rutile tin dioxide, interstitial iron (Fe(i)), net charge: +3, number of unpaired electrons: 5 by r2SCAN + T-matrix (remark: not checked against measurements; the defect's scattering is probably a little low; a charged defect's resonance can depend on the cell's size; leaves out scattering by the defect's spin or reorientation) → ν_res, lowest resonant scattering frequency of phonons, sharp or broad, from phase shifts 1.8 THz